Task: estimate the GGA-PBEsol result for Cr GB diffusion in fcc Au (along the Σ7 (321)[$\bar{1}$11] symmetric tilt GB) (remark: the same calculation in r2SCAN missed its lab check).
Answer: segregation energy relative to the most stable site in bulk Au (negative = favourable) -0.01 eV